ωB97M-V//ωB97X-D3(BJ) gives the gas-phase dissociative ionization e⁻ + MoCpH2 → MoH2 + Cp⁺ + 2 e⁻ (remark: not checked against measurements) a thermochemical threshold at 0 K of 11.81 eV. r²SCAN+rVV10//rev-vdW-DF2 predicts that the reaction Rh(acac)(cod)* → Rh(cod)* + acac* on Rh(111) precovered with 5.1 H per nm² (1.57 nm² cell, acac: acetylacetonate, cod: 1,5-cyclooctadiene) (remark: the same calculation in rev-vdW-DF2 missed its lab check on clean surfaces' barriers; DFT didn't follow the whole path; an earlier saddle may be higher; the slab's lower magnetic state isn't used; the clean surface's value is doubtful) has an ETS(covered) − ETS(clean), both relative to the gas phase of 0.02 eV. rev-vdW-DF2 predicts that surface-bound RuO(acac) on Ru(101̄5) (acac: acetylacetonate) has a shortest bond between an Ru atom of the adsorbate and an Ru atom of the surface of 2.49 angstrom, a minimum bond length from adsorbed-species carbon to surface ruthenium of 2.26 angstrom, a minimum bond length from adsorbed-species oxygen to surface ruthenium of 1.97 angstrom, a longest C-C bond length in the adsorbate of 1.51 angstrom, a longest Ru-O bond length in the adsorbate of 2.05 angstrom and a longest C-O bond length in the adsorbate of 1.34 angstrom. DFT-r2SCAN gives an O atom (bonded to 1 In and 3 Zn; 3.64 Å from the defect) at interstitial H (charge -1; as a hydroxyl; nearest metals Zn at 2.3 Å, Zn at 2.4 Å, Zn at 2.5 Å, In at 2.8 Å and Zn at 3.0 Å) in amorphous ternary oxide containing indium and zinc in a mole ratio of 1 to 2 (remark: not checked against measurements; a learned potential made the glass; metals trap two of the electrons, and in HSE06 such forms are almost never as stable as charge +1; without the cell's charged background, about 0.2 eV higher per unit of positive charge; with the core hole its sign may differ) an initial-state O 1s binding energy relative to the average for oxygen in the defect-free film of 0.12 eV and an initial-state O 1s core-level binding energy shift relative to the same atom in the defect-free structure of -0.15 eV. HSE06 (partly with r²SCAN force constants) + T-matrix and Boltzmann transport predicts that interstitial H in monoclinic HfO2 [P21/c] (charge +1, no free-carrier scattering, averaged over directions) (remark: the same calculation in r2SCAN missed its lab check on dopants that give free carriers; the defect's scattering is probably a little low; the host's anharmonic force constants fit less well than usual) has a lattice contribution to the thermal conductivity at 300 K with 1 × 10¹⁷ defects per cm³ of 13.1 W/(m·K), a phonon thermal conductivity at 300 K and a defect density of 1 × 10¹⁸ cm⁻³ of 13.0 W/(m·K), a kL (300 K, defect conc. 1e19 cm⁻³) of 13.0 W/(m·K), a phonon thermal conductivity at 300 K and a defect density of 1 × 10²⁰ cm⁻³ of 12.5 W/(m·K) and a lattice part of the thermal conductivity at 300 K with 1 × 10²¹ defects per cm³ of 9.66 W/(m·K). HSE06 on r²SCAN geometries predicts that a Ga atom (neighbours O at 1.82, 1.83, 1.84 and 1.87 Å; nearest metal Ga at 3.08 Å; 4.81 Å from the defect) at an O vacancy (charge +1; the missing O was bonded to 2 Ga and 1 Zn; nearest metals Ga at 1.8 Å, Zn at 2.0 Å, Ga at 2.7 Å, Ga at 3.2 Å and Ga at 3.7 Å) in amorphous ternary oxide containing gallium and zinc in a mole ratio of 5 to 1 (remark: not checked against measurements; a learned potential made the glass; this method's Ga and In couplings were 30 to 70% too small in two measured radicals; the isotropic part lacks core polarization; this form is never the stable one in HSE06) has a ⁶⁹Ga isotropic hyperfine coupling constant of 54.5 MHz, a principal ⁶⁹Ga hyperfine coupling constant of smallest magnitude of 52.5 MHz, a ⁶⁹Ga hyperfine tensor eigenvalue of second-largest magnitude of 53.0 MHz and a largest-magnitude ⁶⁹Ga A-tensor principal component of 58.0 MHz. HSE06 on r²SCAN geometries predicts that GaAs (F-43m) with Be on 3.12% of the Ga sites (6.9×10²⁰ cm⁻³) (periodic array of neutral dopants, at the undoped r2SCAN lattice, no spin-orbit coupling) (remark: not checked against measurements) has an E_VBM − EF of 0.229 eV and a CBM position above EF of 1.535 eV. DFT-HSE06 predicts that interstitial oxygen close to the interface between Al₂O₃ and GaN(0001) (3.1 Å into the amorphous Al2O3 from interface 1, the Ga face, (0001), of GaN against Al2O3, bonded to 2 Al + 1 O at charge 0, bonded to 3 Al at charge -2) (remark: one site in one model) has a total spin moment in charge state 0 of 0.00 μB, a shortest bond distance from the O atom, to a neighboring O, charge state 0 of 1.468 angstrom and an intrinsic atomic orbital (IAO) partial charge of O in charge state 0 of -0.45 e. LAK on r²SCAN geometries gives a Zn atom (bonded to 4 O; 2.60 Å from the defect) at an O vacancy (charge +2; the missing O was bonded to 4 Zn; nearest metals Zn at 1.9 Å, Zn at 2.3 Å, Zn at 2.3 Å, Zn at 2.6 Å and Zn at 3.1 Å) in amorphous ternary oxide containing indium and zinc in a mole ratio of 1 to 5 (remark: such values missed their lab check; a learned potential made the glass) a ⁶⁷Zn quadrupole coupling constant (C_Q) of -19.5 MHz. DFT-PBEsol gives pseudomorphic Os on Cu(110) (remark: the same calculation in r2SCAN+rVV10 missed its lab check on wetting; a stack has a lower form in a 2×2 cell) a formation energy per atom of monolayer 1 relative to the unstrained bulk metal (negative = wetting) of 2.07 eV, a ΔEf (ML 2) per atom vs. unstrained bulk metal of -0.11 eV, a formation energy of the first monolayer per unit area, from the bulk metal and the bare substrate of 3.70 J/m², an Eb(1 ML) = (E_slab + N E_atom − EML/slab)/N of 7.39 eV and a first-monolayer subsurface energy relative to the surface overlayer, per atom (negative if burial is favoured) of -0.87 eV. r²SCAN+rVV10 gives HfCl₄ on unpassivated NiSi(010) in Pnma notation (short axis = b) (molecular adsorption, coverage 0.89 nm⁻²) (remark: the thin slab distorts; the surface is metastable, as it has a lower form) a min. d(Hf–Si), adsorbate Hf to surface Si of 3.08 angstrom, a min. d(Hf–Ni), adsorbate Hf to surface Ni of 2.42 angstrom, a min. d(Cl–Ni), adsorbate Cl to surface Ni of 2.34 angstrom, a min. d(Cl–Si), adsorbate Cl to surface Si of 2.25 angstrom and a largest-magnitude change in Hf-Cl bond length on adsorption (signed) of 0.314 angstrom. B3LYP-D4/C-PCM gives the first transition state in the aqueous cleavage of the Si-N bond of Si(NHSiH3)2(OH)-NHSiH3 (a cluster model of silicon nitride) by H2PO4⁻ (3 further explicit waters, etchant at 1 mol/L, associative path; at this point: Si-O forms and H transfer) a Si(central)–N(leaving) bond length of 1.735 angstrom, a magnitude of the imaginary frequency ν‡ of 732 cm^-1, a Si···O distance for the bond being formed of 1.961 angstrom and an angle between the forming bond and the leaving-group bond of 84 °. RPBE + a wind-force scattering model predicts that the exchange of a solute Al atom with a neighboring Ir vacancy in cubic Ir [Fm3̄m] (2.72 Å hop along (0, 0.5, 0.5) in fractional coordinates) (remark: the same calculation in r2SCAN missed its lab check; its sign is often wrong in transition metals) has an electromigration wind-force coefficient K, Z*_wind × ρ, with j parallel to the jump vector (negative = force in the direction of electron flow) of 49 μΩ cm. r²SCAN-D4//ωB97X-D3(BJ) predicts that the gas-phase ion-pair formation e⁻ + TiMe2 → TiMe⁺ + CH3⁻ + e⁻ (remark: not checked against measurements) has a thermochemical threshold at 0 K of 9.26 eV. HSE06-D3(BJ)//r²SCAN+rVV10 with a ωB97M-V cluster correction predicts that the reaction SiH3(g) + Cl* → SiH3Cl(g) (abstraction by a radical) at a surface Si atom that is rebonded to a step on stepped Si(001)-2x1:Cl surface, SB steps, rebonded edge structure (cell cross-section 4.73 nm² parallel to the surface) (remark: not checked against measurements) has an energy of the separated products relative to the separated reactants of -0.55 eV, an energy of reaction from isolated reactants to adsorbed products, before any product desorbs of -1.00 eV and an E_des (product) of 0.45 eV. CCSD(T)//ωB97X-D3(BJ) gives the gas-phase ion-pair formation e⁻ + Hmmp → CH3OCHC(CH3)2OH⁺ + H⁻ + e⁻ (parent molecule: 1-methoxy-2-methyl-2-propanol) (remark: not checked against measurements) a thermochemical threshold at 0 K of 9.70 eV.